Compound, Case, Theory, Remark, Result
interstitial H in amorphous Ga-Zn oxide (Ga:Zn = 1:2), 156-atom sample no. 6, r2SCAN + transition-state theory, "a learned potential made the glass; the activation energy is too high, to judge by measurements", "activation energy of the defect diffusion coefficient, charge +1, 100–400 °C 0.95 eV; log10 of the pre-exponential factor of the diffusion coefficient in cm²/s, q = +1, from 100 to 400 °C -1.5"
interstitial hydrogen in amorphous indium hafnium oxide (In:Hf = 5:1), mean over samples, DD-PBE0 + transition-state theory with r2SCAN prefactors, "a learned potential made the glass; the activation energy is too high, to judge by measurements on In-Ga-Zn oxides", "activation energy of the defect diffusion coefficient, charge +1, 100–400 °C 1.25 eV"
interstitial H in amorphous In-Ti oxide (In:Ti = 5:1), 155-atom sample no. 2, r2SCAN + transition-state theory, "a learned potential made the glass; the activation energy is too high, to judge by measurements on In-Ga-Zn oxides", "activation energy of the defect diffusion coefficient, charge +1, 100–400 °C 1.44 eV; log10 of the pre-exponential factor of the diffusion coefficient in cm²/s, q = +1, from 100 to 400 °C -0.1"
amorphous indium gallium zinc oxide (In:Ga:Zn = 3:1:2 in atomic ratio) with interstitial hydrogen, 168-atom sample no. 3, HSE06 (relaxed in HSE06) + transition-state theory with r2SCAN prefactors, "a learned potential made the glass; the activation energy is too high, to judge by measurements; corrected for the glass's own relaxation", "activation energy of the defect diffusion coefficient, charge +1, 100–400 °C 1.25 eV; log10 of the pre-exponential factor of the diffusion coefficient in cm²/s, q = +1, from 100 to 400 °C -1.3"
interstitial H in amorphous In-Ga oxide (In:Ga = 1:1), 180-atom sample no. 1, r2SCAN + transition-state theory, "a learned potential made the glass; the activation energy is too high, to judge by measurements", "activation energy of the defect diffusion coefficient, charge +1, 100–400 °C 1.14 eV; log10 of the pre-exponential factor of the diffusion coefficient in cm²/s, q = +1, from 100 to 400 °C -2.2"
interstitial hydrogen in amorphous indium tungsten oxide (In:W = 5:1), 165-atom sample no. 3, HISS + transition-state theory with r2SCAN prefactors, "a learned potential made the glass; the activation energy is too high, to judge by measurements on In-Ga-Zn oxides", "activation energy of the defect diffusion coefficient, charge +1, 100–400 °C 1.21 eV; log10 of the pre-exponential factor of the diffusion coefficient in cm²/s, q = +1, from 100 to 400 °C -1.7"